Computed values

## Sr2InGa2 in No. 127
DFT (r2SCAN) results
DOS at the Fermi level: 0.75 per eV per atom

## GaSn4Se6 in Cc
r²SCAN+rVV10 results
DOS at the Fermi level: 0.14 per eV per atom

## BaEuPBr in R3m
r²SCAN+rVV10 results
DOS at the Fermi level: 0.40 per eV per atom

## CaPd4ZnSn2 in No. 166
DFT (r2SCAN) results
DOS at the Fermi level: 0.37 per eV per atom

## NiRh2Se4 in No. 12
DFT (r2SCAN) results
DOS at the Fermi level: 0.31 per eV per atom

## Ti5Ge4 in No. 62
DFT (r2SCAN) results
DOS at the Fermi level: 0.52 per eV per atom

## Fe4Co3 in No. 166
DFT (r2SCAN) results
DOS at the Fermi level: 0.39 per eV per atom

## La12Co5Rh in No. 12
r²SCAN+rVV10 results
DOS at the Fermi level: 1.00 per eV per atom

## Mg4RhIrIn2 in P-6m2
DFT (r2SCAN) results
DOS at the Fermi level: 0.51 per eV per atom

## BaCa2MgRh in No. 123
DFT (r2SCAN) results
DOS at the Fermi level: 0.74 per eV per atom

## Zr4Os2N in No. 227
DFT (r2SCAN) results
DOS at the Fermi level: 0.33 per eV per atom

## CoSi in No. 12
DFT (r2SCAN) results
DOS at the Fermi level: 0.36 per eV per atom